Calculated properties

HSE gives cuprous chromite (CuCrO2) (No. 12) (+1% biaxial strain parallel to (001), zero out-of-plane strain) a calculated band gap of 3.21 eV. Measurements on unstrained CuCrO2 (R-3m) find a band gap of 3.2 eV.